We ran PBE on Ge<sub>2</sub>Sc<sub>2</sub>Te<sub>5</sub> in #164 (P-3m1 site ordering, fraction of unlike pairs = 14%) (remark: doubtful: it includes the strain energy of another functional's geometry) and found that its energy relative to the P-3m1 order with 29% unlike pairs is -4.064 meV/atom.